{"formula": "4H-SiC", "case": "Ir incorporated on the C sublattice (Ir_C), 4H, C(k) site, q = +1", "xc": "HSE06 (partly with r2SCAN force constants) + T-matrix", "remark": "not checked against measurements; the defect's scattering is probably a little low; a weak resonance can come from the cell's size; from a small supercell, whose images affect the defect strongly", "phonon frequency at the scattering resonance [THz]": 1.9}